When a (10-11)-oriented film of CaZn2Sb2 (about 14 Å thick) is calculated with DFT (PBE), the E_vac − E_CBM is 3.61 eV.

When a 2D sheet of monoclinic In3Ga3Se5Te (Cm) (1 layer) is calculated with PBE0@PBE (remark: doubtful), the E_vac − E_CBM is 3.39 eV.

We ran HSE06+D3(BJ)-ATM on a (11-20)-oriented film of ordered Mg0.5Zn0.5Se (about 8 Å thick ({110} on the underlying cubic axes), with Te for the outermost Se) and found that its E_vac − E_CBM is 3.21 eV.

We ran HSEsol on the (0001) surface of ilmenite-type MgGeO3 (R-3) (4.6 Å film) and found that its E_vac − E_CBM is 1.44 eV.

When the (11-20) trigonal Ga2AlP3 surface (P3m1) (5.7 Å film) is calculated with HSE06@PBE, the E_vac − E_CBM is 4.88 eV.

We ran DFT (LDA) on a sheet of MoSeTe (P-3m1) (1 layer) (remark: doubtful) and found that its E_vac − E_CBM is 4.34 eV.

We ran r2SCAN+rVV10 on a 2D sheet of rhombohedral BiSbI6 (R3) (3 layers) and found that its E_vac − E_CBM is 3.91 eV.

We ran rSCAN on the (001) cotunnite-type strontium hydride surface (10.8 Å film) and found that its E_vac − E_CBM is 1.18 eV.

We ran DFT (PBEsol) on the (11-20) trigonal In2AlAs2Sb surface (P3m1) (8.7 Å film) and found that its E_vac − E_CBM is 3.99 eV.

We ran PW91 on a sheet of Cr2Br5Cl (remark: doubtful) and found that its E_vac − E_CBM is 4.97 eV.

When the (110) surface plane of cubic HgTe (mercury telluride) (F-43m) (11.5 Å film) is calculated with DFT (PBE), the E_vac − E_CBM is 4.28 eV. In experiments on HgTe (F-43m), the electron affinity is 5.5 eV.

When the (100) surface of HInO2 (Pmn21) (9.9 Å film) is calculated with DFT (PBEsol), the E_vac − E_CBM is 4.82 eV.

When a 2D sheet of InSbTe3 is calculated with DFT (r2SCAN) (remark: doubtful), the E_vac − E_CBM is 4.96 eV.

When the (100) surface of K4IrO4 (I4/m) (7.8 Å film) is calculated with DFT (PBEsol), the E_vac − E_CBM is 1.44 eV.

We ran DFT (PBE) on the (110) surface of stishovite (SiO2) (P42/mnm) (14.8 Å film) and found that its E_vac − E_CBM is 3.97 eV. As measured, SiO2 (phase not stated) has an electron affinity of 0.9 eV.

We ran PBE+D3 on the (11-20) trigonal ordered Ga0.5Al0.5Bi surface (P3m1) (6.7 Å film) and found that its E_vac − E_CBM is 4.38 eV.